At the PBEsol level, a single Ru adatom on 3%-biaxially-tensile-strained monolayer WSe2 (remark: the same calculation in r2SCAN+rVV10 missed its lab check on metal adatoms) shows an adsorption energy from the free atom (negative if bound) of -3.232 eV.
At the rev-vdW-DF2 level, an isolated P adatom on the bare AlN(10-10) surface (remark: not checked against measurements) shows an adsorption energy from the free atom (negative if bound) of -2.926 eV.
At the RPBE level, S_1 on Au(100) (remark: not checked against measurements) shows an adsorption energy from the free atom (negative if bound) of -3.236 eV.
At the r2SCAN+rVV10 level, a single W adatom on Ta(110) with Zn in a quarter of its top layer (remark: this method missed its lab check on metal adatoms; the added element's arrangement is assumed) shows an adsorption energy from the free atom (negative if bound) of -6.307 eV.
At the r2SCAN+rVV10 level, a single Pb atom adsorbed on graphene (remark: this method missed its lab check on metal adatoms) shows an adsorption energy from the free atom (negative if bound) of -0.469 eV.
At the r2SCAN+rVV10 level, Bi_1 on Nb(110) (remark: this method missed its lab check on metal adatoms) shows an adsorption energy from the free atom (negative if bound) of -4.092 eV.
At the RPBE level, a single adsorbed tantalum atom on (111)-oriented rhodium strained 3% in biaxial tension (remark: the same calculation in r2SCAN+rVV10 missed its lab check on metal adatoms) shows an adsorption energy from the free atom (negative if bound) of -7.522 eV.
According to r2SCAN+rVV10, a single W adatom on Ru(0001) with Ir in a quarter of its top layer (remark: this method missed its lab check on metal adatoms; the program warned about an electronic state; the added element's arrangement is assumed) has an adsorption energy from the free atom (negative if bound) of -6.752 eV.
At the HSE06+D3(BJ)//r2SCAN+rVV10 level, a single H adatom on monolayer 1T-HfSe2 (remark: not checked against measurements; the program warned about an electronic state; may depend on the cell and k-mesh) shows an adsorption energy from the free atom (negative if bound) of -0.995 eV.
According to r2SCAN+rVV10, a single Ag adatom on monolayer WS2 (remark: this method missed its lab check on metal adatoms) has an adsorption energy from the free atom (negative if bound) of -0.704 eV.
According to RPBE, a single adsorbed aluminum atom on (110)-oriented tungsten strained 1.5% in biaxial tension (remark: the same calculation in r2SCAN+rVV10 missed its lab check on metal adatoms) has an adsorption energy from the free atom (negative if bound) of -3.739 eV.
At the PBEsol level, a single W adatom on one layer of pseudomorphic Rh on Cu(111) (remark: the same calculation in r2SCAN+rVV10 missed its lab check on metal adatoms; the added element's arrangement is assumed) shows an adsorption energy from the free atom (negative if bound) of -6.778 eV.